DFT results

crystal  symmetry  case  functional  remark  result
GaP  -  V_{Ga}–V_{P} center, charge -3, spin 1/2, about Cs symmetry, nucleus: P with 4 Ga at 2.36 to 2.37 Å, 6.03 Å from the atom with the most spin, mean of 2 alike  PBEsol on HSE06 geometries  -  integrated spin magnetization in the atom's Voronoi volume 0.018 electrons
Si  -  Ge_{Si}–N_{Si} center, charge 0, spin 1/2, about C3v symmetry, nucleus: Si with 4 Si at 2.35 Å, 3.77 Å from the atom with the most spin, mean of 3 alike  r2SCAN on HSE06 geometries  sensitive to the k-mesh  integrated spin magnetization in the atom's Voronoi volume 0.034 electrons
4H-SiC  P63mc  Ti on Si's site next to a vacancy of Si, 4H polytype, charge -3, spin 1/2, on the hexagonal site of Si and the quasi-cubic site of Si, about C1 symmetry, nucleus: C with 4 Si at 1.88 to 1.91 Å, 2.91 Å from the atom with the most spin  r2SCAN on HSE06 geometries  -  integrated spin magnetization in the atom's Voronoi volume 0.047 electrons
β-Si3N4  P63/m  interstitial Ta, charge 0, spin 1/2, about S6 symmetry, nucleus: Ta with 6 N at 2.44 Å and 6 Si at 2.76 Å, part of the defect and with the most spin  r2SCAN on HSE06 geometries  -  integrated spin magnetization in the atom's Voronoi volume 0.764 electrons
monoclinic HfO2  No. 14  Si_{Hf}–O_{i} center, charge +1, spin 1/2, about C1 symmetry, nucleus: Hf with 8 O at 2.03 to 2.68 Å, 2.68 Å from the atom with the most spin  PBEsol on HSE06 geometries  -  integrated spin magnetization in the atom's Voronoi volume -0.001 electrons
alpha-quartz O2Si  No. 154  point defect Al_{Si}, charge +1, spin 1, about C2 symmetry, nucleus: Si with 4 O at 1.60 to 1.63 Å, 3.87 Å from the atom with the most spin, mean of 2 alike  DD-PBE0 on HSE06 geometries  HSE06, which gave the structure, may spread the hole too far  integrated spin magnetization in the atom's Voronoi volume 0.000 electrons
sinoite (N2OSi2)  -  point defect Fe_{Si}, charge -2, spin 2, about C1 symmetry, nucleus: Si with 1 O at 1.56 Å and 3 N at 1.74 to 1.75 Å, 3.13 Å from the atom with the most spin  HSE  -  integrated spin magnetization in the atom's Voronoi volume 0.011 electrons; Ns↑ − Ns↓ in the atom's PAW sphere 0.002 electrons; p-orbital spin population in the atom's PAW sphere 0.004 electrons; d-orbital spin population in the atom's PAW sphere 0.004 electrons